Calculated properties

At the a search for surface states (r2SCAN) level, As2SrZn2 [P-3m1, trigonal] shows a calculated reach of empty surface states into the gap of 0.00 eV, a calculated reach of filled surface states into the gap of 0.00 eV and a calculated part of the gap that surface states fill of 0.00 eV.
At the DFT (r2SCAN) level, Cu2GeTe4Tl2 [Ibam, orthorhombic] shows a net magnetic moment of 0.00 μB/atom.